Simulation summary

RPBE predicts that the Ag$_\text{Co}$ defect in hcp cobalt metal (remark: this method missed its lab check) has a lowest principal value of the elastic dipole (positive if it expands the crystal) of 8.6 eV, a middle principal value of the elastic dipole (positive if it expands the crystal) of 8.8 eV and a highest principal value of the elastic dipole (positive if it expands the crystal) of 8.8 eV.
PBE0-D3(BJ)//ωB97X-D3(BJ) predicts that the gas-phase dissociative ionization e⁻ + Fe(CO)4(OH2) → Fe(CO)3(OH2)⁺ + CO + 2 e⁻ (remark: not checked against measurements; the double hybrid and the other functionals disagree; a ground state's spin is unsure) has a thermochemical threshold energy at 0 K of 7.48 eV.
HSE06 gives tetragonal (P42/nmc) ZrO2 with Ce on 18.8% of the cation sites (stress-free, one quasi-random Zr26Ce6O64 cell) (remark: the same calculation in r2SCAN+rVV10 missed its lab check) a mean static permittivity (at fixed strain) of 49.7, a lowest principal static permittivity (at fixed strain) of 21.8, a middle principal static permittivity (at fixed strain) of 61.7 and a highest principal static permittivity (at fixed strain) of 65.7.
HSE06 predicts that the Mg$_\text{Si}$–H$_\text{i}$ center in beta-trisilicon tetranitride (charge 0, spin 1/2, about Cs symmetry, nucleus: Si with 4 N at 1.73 to 1.74 Å, 3.33 Å from the atom with the most spin, mean of 2 alike) (remark: the isotropic part lacks core polarization) has an isotropic ²⁹Si hyperfine coupling a of 3.73 MHz and an axial ²⁹Si hyperfine coupling b (A∥ = a + 2b) of -0.60 MHz.
HISS predicts that the N$_\text{O}$ defect in wurtzite zinc monoxide (net spin 1 μB at charge 0 and 0 μB at charge -1) (remark: this level is far from its measurements; such barriers missed their lab check, and real ones can be far lower) has a classical capture barrier from the configuration-coordinate curves (electron capture at charge 0) of 0.05 eV, a Marcus capture barrier (electron capture at charge 0) of 0.08 eV and a Marcus capture barrier (hole capture at charge -1) of 0.31 eV.
LAK on r2SCAN geometries gives a Ga atom (bonded to 4 O at 1.83 to 1.89 Å) (the lower in coupling of 2 such) in amorphous mixed oxide of indium, gallium and zinc in the atomic proportions 1:2:1 (defect-free, quenched sample 2) (remark: such values missed their lab check; a learned potential made the glass) a quadrupole coupling C_Q of ⁷¹Ga of -18.0 MHz.
PBEsol ΔSCF on r2SCAN+rVV10 geometries predicts that a surface Al atom (bonded to 3 N, and to F of the adsorbate; 0.1 Å above the adsorbate-free surface's top heavy atom; Al-N 1.84 to 1.91 Å, Al-adsorbate F 1.71 Å; one of 2 alike) beside reacted WF6 (split into F4W (on Al and N) and 2 × F (on Al)) on bare, unpassivated (10$\bar{1}$0) AlN (coverage 1.08 per nm²) (remark: its lab check passed, but had no case like this; other products may be lower) has a core-level Al 2p3/2 binding-energy shift (relative to the substrate's own line) of 0.93 eV.
B2GP-PLYP-D3(BJ)//ωB97X-D3(BJ) predicts that the gas-phase dipolar dissociation e⁻ + RuH(CO)$_3$ → RuH(CO)$_2$⁻ + CO⁺ + e⁻ (remark: not checked against measurements) has a thermochemical threshold energy at 0 K of 13.53 eV.
r2SCAN + SOC + Boltzmann transport with a constant mean free path predicts that InPtY (No. 189) (r2SCAN structure) (remark: the same calculation in r2SCAN missed its lab check; so anisotropic that a polycrystal's value can lie far from the mean) has an ordinary weak-field Hall coefficient at 295 K (negative if electron-like) (field along a) of 2.06 ×10⁻¹⁰ m³/C, an ordinary weak-field Hall coefficient at 295 K (negative if electron-like) (field along c) of 10.7 ×10⁻¹⁰ m³/C and an ordinary weak-field Hall coefficient at 295 K (negative if electron-like) (averaged over directions) of 4.94 ×10⁻¹⁰ m³/C.
ωB97M-V//ωB97X-D3(BJ) gives dissociative electron attachment to gas-phase TaO(OH) producing TaO⁻ and OH (remark: not checked against measurements; spin-contaminated) a thermochemical threshold energy at 0 K of 4.20 eV.
HSE06 predicts that a near-interface Ge DB (three Ge back bonds) with extra Cl in Al$_2$O$_3$/Ge(001) (0.5 Å into the Ge from interface 2, the lower (001) face of Ge against Al2O3) (remark: one site in one model; the site was built around H, so may be tight; a lower structure may be missing; not checked against measurements) has a binding energy (positive if bound) relative to a free Cl atom (charge 0 before and after) of 2.57 eV, a binding energy (positive if bound) relative to a free Cl atom (Fermi level at the VBM of Ge) of 2.57 eV, a binding energy (positive if bound) relative to a free Cl atom (Fermi level at mid-gap of Ge) of 2.31 eV and a binding energy (positive if bound) relative to a free Cl atom (Fermi level at the CBM of Ge) of 1.98 eV.
r2SCAN on r2SCAN+rVV10 geometries gives a C atom (in C6H15O3Si; bonded to 2 H, O and C; one of 3 alike) of reacted Si(OEt)4 (split into C6H15O3Si (on Al and Ru) and C2H5O (on Al and Ru)) on bare, unpassivated (110) RuAl (coverage 1.00 per nm²) (remark: other products may be lower) a Bader charge of C (ground state) of 0.52 e, a Bader charge of C (with the core hole, counting its charge) of -0.61 e, an adsorbate's gain of Bader electrons with the core hole (which overstates the charge transfer) of 0.58 and a range of the initial-state C 1s shifts over the like atoms (highest less lowest) of 0.20 eV.
PBEsol predicts that the band of the antisymmetric Si-Cl stretch of Cl bonded to Si (2 modes per cell) at the reacting site after the step SiCl2(g) + Cl* → SiCl3* (at a surface Si atom) on Si(110):Cl (1.3 nm² cell) (remark: the product may have lower forms) has a harmonic wavenumber (intensity-weighted mean) of 563 cm-1.
ωB97M-V//ωB97X-D3(BJ) gives the gas-phase dissociation LaCl2(SMe)⁺ (rearranged) → LaCl2 + SMe⁺ (remark: not checked against measurements) a dissociation energy at 0 K of 4.68 eV.
RPBE on r2SCAN+rVV10 geometries gives one K adatom on freestanding monolayer h-BN with a ring vacancy of six atoms whose 6 edge atoms each bear one H (remark: not checked against measurements) a barrier to pass through the sheet from where it lands of 1.65 eV.
ωB97M-V//ωB97X-D3(BJ) gives the gas-phase dissociative ionization e⁻ + RhCp(CO)(N2) → RhCp(CO) + N2⁺ + 2 e⁻ (remark: not checked against measurements; a ground state's spin is unsure) a thermochemical threshold energy at 0 K of 16.90 eV.
PBEsol gives the fcc Rh Σ5(001) twist GB with Cl solute (1.38 solute atoms per nm²) (remark: the same calculation in r2SCAN missed its lab check) a segregation energy from its most stable site in bulk Rh (negative if bound) (most stable site) of -1.49 eV.
LAK on r2SCAN geometries gives hexagonal SiC (4H, P6₃mc) containing 3.8×10²⁰ As atoms/cm³ in place of 0.781% of the C atoms (periodic array of neutral dopants, site beside 4 Si (hexagonal), at the undoped r2SCAN lattice, site symmetry 3m, no spin-orbit coupling) (remark: not checked against measurements; another form is close in energy, and other methods may prefer it) a dopant scattering potential for electrons (rms matrix element times cell volume, between states 1.18 Å⁻¹ apart and 0.00 eV from the band edge) of 170 eV Å³.
r2SCAN+rVV10 predicts that one NH3 molecule in organosilicate glass (SiCOH) with two methyl groups to three Si (modelled as Si27C18O45H54) (at one cell's lowest site, centred 1.19 Å from the nearest atom of the undisturbed glass, closest contact H to H 2.44 Å, at rest) (remark: the glass is a bond-switching model) has a harmonic wavenumber of the guest with the glass held still (highest mode) of 3550 cm-1, a harmonic wavenumber of the guest with the glass held still (2nd highest mode) of 3550 cm-1, a harmonic wavenumber of the guest with the glass held still (3rd highest mode) of 3430 cm-1, a harmonic wavenumber of the guest with the glass held still (4th highest mode) of 1640 cm-1, a harmonic wavenumber of the guest with the glass held still (5th highest mode) of 1640 cm-1 and a harmonic wavenumber of the guest with the glass held still (6th highest mode) of 1060 cm-1.
r2SCAN predicts that the Si$_\text{As}$–V$_\text{Ga}$ center in zinc-blende gallium monoarsenide (No. 216) (charge -2, atom: Ga with 1 Si at 2.40 Å and 3 As at 2.45 to 2.50 Å, 2.4 Å from the defect) has a Bader charge of Ga (ground state) of 0.51 e and a change in the Bader charge of Ga (from the perfect crystal) of -0.16 e.
PBE0-D3(BJ)//ωB97X-D3(BJ) predicts that gaseous WCl2(NH2)⁺ (triplet, cation of: amidodichlorotungsten) (remark: the singlet is spin-contaminated, so the true gap may differ much; a ground state's spin is unsure) has an electronic energy of the singlet relative to the triplet of 0.17 eV.
r2SCAN gives an O atom (bonded to 2 In, 1 Ga and 1 Zn; 2.69 Å from the defect) at interstitial H (charge -1; as H on metal; nearest metals Zn at 1.6 Å, Ga at 1.9 Å, Zn at 2.3 Å, Ga at 2.8 Å and Ga at 3.0 Å) in amorphous mixed oxide of indium, gallium and zinc in the atomic proportions 2:3:1 (remark: not checked against measurements; a learned potential made the glass; usually not the lowest form at this charge; without the cell's charged background, about 0.2 eV higher per unit of positive charge; with the core hole its sign may differ) an initial-state O 1s binding-energy shift (relative to its element's mean in the defect-free film) of -0.19 eV and an initial-state O 1s binding-energy shift (relative to the same atom without the defect) of -0.14 eV.
PBEsol predicts that Cl-for-O substitution in a monoclinic HfO$_2$(001) stack with Ti$_3$AlC(001) electrodes on both sides (2.2 Å from the electrode's outer plane at interface 1, at a site bonded to 2 Hf + 1 Ti, 7.5×10¹³ per cm²) (remark: one site in one model; the defect moves or rebonds away from this site) has a number of Bader electrons that the electrode gains from the defect of 0.04 and a Bader charge of the Cl atom of -0.93 e.
r2SCAN predicts that an O atom (bonded to 1 In, 2 Ga and 1 Zn; to 2 In and 2 Ga without the defect; 3.55 Å from the defect) at interstitial H (charge -1; as a hydroxyl; nearest metals Ga at 2.4 Å, Ga at 2.7 Å, In at 2.7 Å, Ga at 2.8 Å and Ga at 3.1 Å) in amorphous In-Ga-Zn oxide (In:Ga:Zn = 2:1:1) (remark: such values missed their lab check; a learned potential made the glass; the structure isn't a minimum in HSE06; it may ionize in a larger cell; metals trap two of the electrons, and in HSE06 such forms are almost never as stable as charge +1; the sign means little, as η is near 1) has a quadrupole coupling C_Q of ¹⁷O of 3.70 MHz and a field-gradient asymmetry η of 0.97.